First-principles data

r²SCAN+rVV10 run on In4GaAs5 (I-4) finished: calculated band gap = 0.27 eV; vs lab value: Ga0.2In0.8As (alloy, F-43m): band gap = 0.51 eV (film, 300 K, direct; epitaxial single crystal on (100) GaAs, n = 1e17-1e18 cm-3, electroreflectance)
DFT-HSE06 run on In₃AgAs₂Se₂ (#115) finished: calculated Eg^dir = 0.49 eV, calculated band gap with SOC = 0.40 eV
DFT-r2SCAN run on LaFe8Sc15S32 (R-3m) finished: D_calc = 3.23 g/cm³, energy relative to the most stable decomposition products = 49 meV/atom, energy of cohesion = 5.20 eV atom⁻¹
r²SCAN+U run on Ca₄Ni₄CrO₂₈P₇ (#1) finished: saturation magnetization = 0.00 T, lowest energy among non-FM spin configurations, referenced to FM = -24.8 meV per magnetic atom
r²SCAN+rVV10 run on Sr₄GeTe₂ (#122) finished: cell volume per atom = 33.9 A^3/atom
DFT-r2SCAN run on (011̄5) SnGaCo surface (#166), nonmagnetic calculation finished: work function Φ = 4.52 eV
r²SCAN+rVV10 run on CaSe₂ (#205) finished: G-modulus = 14.8 GPa, Young's modulus = 40 GPa
DFT-r2SCAN run on (111̄) SnMgAgKO₄ surface (#14) finished: surface energy = 0.84 J/m^2
r²SCAN+U run on Mn₈LuSr₇Se₈O₄₈ (#1) finished: G-modulus = 60 GPa, Young's modulus = 155 GPa
DFT-r2SCAN run on Cu₂SiO₃ (#62) finished: ΔEf = -1.62 eV atom⁻¹
DFT-r2SCAN run on RaSr₂O₆ (#15) finished: net magnetization = 0.00 μ_B/atom
DFT-r2SCAN run on NiCuBi6 (Pmn21), (010) surface, no spin finished: surface energy = 0.19 J/m^2